Relaxed structures from a DFT study of the aqueous equilibrium [Zn(NO3)2(H2O)4] + NO3⁻ ⇌ [Zn(NO3)3(H2O)3]⁻ + H2O; ligand, in any protonation state: nitrate

They can include metastable forms and fragments. Learned potentials proposed many of the starting structures.

A dissolved species (6 H, 3 N, 12 O and 1 Zn atoms, charge -1, singlet), relaxed in B3LYP-D4 in a continuum of water:
22
pbc="F F F"
Zn -0.133 0.175 -0.124
O 0.53 -1.851 -0.465
N 1.294 -2.596 0.223
O 1.381 -3.793 -0.066
O 1.948 -2.115 1.174
O 1.183 0.855 -1.689
N 1.14 0.639 -2.94
O 0.159 0.049 -3.442
O 2.08 1.02 -3.645
O -1.369 -0.613 1.464
N -1.649 -0.047 2.567
O -2.101 -0.729 3.492
O -1.47 1.182 2.699
O -1.648 -0.329 -1.475
O -0.884 2.122 0.193
O 1.469 0.532 1.186
H 1.794 -0.382 1.37
H -1.135 2.082 1.144
H -1.189 -0.229 -2.344
H -0.211 2.818 0.12
H -2.379 0.31 -1.481
H 1.191 0.9 2.04

A dissolved species (4 H, 3 N, 11 O and 1 Zn atoms, charge -1, singlet), relaxed in B3LYP-D4 in a continuum of water:
19
pbc="F F F"
Zn -0.053 0.121 0.022
O -0.319 -0.301 -2.05
N -0.493 0.502 -3.022
O -0.592 1.729 -2.809
O -0.562 0.045 -4.165
O 2.113 0.414 -0.336
N 2.377 -0.82 -0.21
O 1.393 -1.579 0.032
O 3.517 -1.25 -0.317
O 0.343 0.408 2.1
N 0.123 -0.407 3.052
O 0.709 -0.244 4.125
O -0.683 -1.348 2.892
O -0.551 2.104 -0.144
O -1.76 -0.946 0.445
H -0.676 2.222 -1.117
H -1.388 2.358 0.279
H -1.585 -1.295 1.351
H -1.913 -1.715 -0.128

A dissolved species (2 H, 3 N, 10 O and 1 Zn atoms, charge -1, singlet), relaxed in B3LYP-D4 in a continuum of water:
16
pbc="F F F"
Zn -0.113 0.204 -0.048
O 0.766 0.804 2.033
N 1.906 0.556 1.568
O 1.942 0.16 0.35
O 2.932 0.678 2.219
O -0.839 -1.525 0.765
N -0.591 -2.692 0.287
O 0 -2.798 -0.8
O -0.957 -3.673 0.933
O -1.839 1.364 0.241
N -1.361 2.477 -0.17
O -0.161 2.452 -0.551
O -2.04 3.491 -0.183
O -0.163 -0.307 -2.028
H 0.532 0.085 -2.583
H -0.015 -1.275 -2.033

A dissolved species (6 H, 3 N, 12 O and 1 Zn atoms, charge -1, singlet), relaxed in B3LYP-D4 in a continuum of water:
22
pbc="F F F"
Zn -0.349 -0.064 0.006
O 1.293 0.465 -1.31
N 1.938 1.556 -1.378
O 1.51 2.575 -0.793
O 2.986 1.593 -2.031
O 1.117 0.186 1.558
N 0.933 0.429 2.791
O 1.883 0.83 3.47
O -0.195 0.255 3.301
O 0.479 -2.052 -0.138
N 0.442 -2.888 -1.092
O -0.275 -2.667 -2.092
O 1.119 -3.918 -1.012
O -0.899 1.953 0.261
O -1.607 -0.367 -1.642
O -1.783 -0.784 1.362
H -1.655 2.227 -0.283
H -0.111 2.417 -0.11
H -1.253 -1.212 -2.012
H -1.497 0.298 -2.34
H -1.421 -0.466 2.222
H -2.654 -0.365 1.263

A dissolved species with 12 outer waters (30 H, 3 N, 24 O and 1 Zn atoms, charge -1, singlet), relaxed in B3LYP-D4 in a continuum of water:
58
pbc="F F F"
Zn 0.279 -0.223 -0.009
O 0.811 -2.266 0.645
N 0.939 -2.692 1.825
O 0.686 -3.878 2.078
O 1.328 -1.92 2.732
O 2.037 -0.203 -1.29
N 2.075 0.162 -2.5
O 1.05 0.054 -3.213
O 3.128 0.612 -2.964
O -1.38 -0.508 1.399
N -2.062 0.369 2.012
O -2.684 0.035 3.03
O -2.1 1.541 1.591
O -0.733 -1.184 -1.539
O -0.39 1.663 -0.569
O 1.488 0.506 1.511
H 1.588 -0.256 2.125
H -1.019 1.897 0.146
H -0.395 -0.743 -2.346
H 0.331 2.368 -0.586
H -1.734 -1.118 -1.525
H 1.071 1.254 2.041
O -1.288 -4.878 0.224
H -0.939 -4.587 -0.653
H -0.569 -4.655 0.847
O -1.976 2.022 -2.894
H -1.308 2.156 -3.597
H -1.438 1.865 -2.09
O -0.653 -1.198 4.716
H -1.431 -0.982 4.167
H 0.014 -1.519 4.078
O -2.995 -2.817 0.891
H -2.417 -3.581 0.64
H -2.377 -2.154 1.253
O -3.362 -1.206 -1.275
H -3.828 -1.644 -2.002
H -3.349 -1.863 -0.531
O 3.615 1.905 0.409
H 3.881 1.416 -0.385
H 2.956 1.315 0.84
O 0.112 1.368 5.356
H -0.119 0.422 5.175
H 0.941 1.335 5.858
O 0.227 2.268 -4.689
H 0.205 2.225 -5.657
H 0.581 1.403 -4.391
O -0.249 -3.865 -2.125
H -0.397 -2.91 -1.937
H -0.761 -4.044 -2.928
O 2.289 3.564 -3.338
H 2.911 2.817 -3.321
H 1.54 3.222 -3.879
O 0.422 2.49 2.89
H 0.304 2.122 3.804
H -0.478 2.563 2.532
O 1.539 3.442 -0.674
H 1.772 3.536 -1.629
H 2.315 2.981 -0.277

A dissolved species with 12 outer waters (26 H, 3 N, 22 O and 1 Zn atoms, charge -1, singlet), relaxed in B3LYP-D4 in a continuum of water:
52
pbc="F F F"
Zn -0.765 1.271 -0.032
O -0.301 2.797 2.317
N 0.833 2.5 1.94
O 0.965 1.86 0.826
O 1.852 2.782 2.574
O -1.16 -0.194 1.322
N -2.141 -0.969 1.008
O -2.844 -0.664 0.041
O -2.327 -1.975 1.694
O -2.358 2.503 -0.184
N -1.976 3.611 -0.73
O -0.771 3.712 -1.011
O -2.799 4.49 -0.938
O -0.393 0.427 -1.767
H 0.472 0.721 -2.189
H -0.34 -0.576 -1.657
O -0.243 -2.118 -1.259
H 0.689 -2.291 -1
H -0.523 -2.802 -1.91
O 3.462 0.385 2.558
H 3.702 0.357 1.612
H 3.048 1.265 2.66
O -1.486 -3.844 -3.013
H -2.344 -3.562 -2.603
H -1.405 -4.786 -2.803
O 2.28 -2.065 -0.179
H 2.931 -2.782 -0.141
H 1.952 -1.943 0.752
O -4.909 2.038 1.027
H -5.403 2.871 1.056
H -4.07 2.267 0.584
O 3.204 0.565 -0.388
H 2.49 1.047 0.072
H 2.915 -0.377 -0.376
O 1.318 -1.427 2.274
H 1.986 -0.73 2.463
H 0.493 -0.957 2.05
O -3.743 -2.871 -1.792
H -3.443 -2.024 -1.418
H -3.904 -3.413 -0.984
O 1.901 1.227 -2.798
H 1.795 2.205 -2.857
H 2.491 1.063 -2.028
O 1.38 3.949 -2.94
H 1.174 4.245 -3.84
H 0.542 4.033 -2.451
O -4.036 -4.066 0.699
H -3.538 -4.887 0.83
H -3.479 -3.369 1.101
O 5.597 -0.041 4.283
H 4.865 0.136 3.647
H 6.366 0.406 3.901
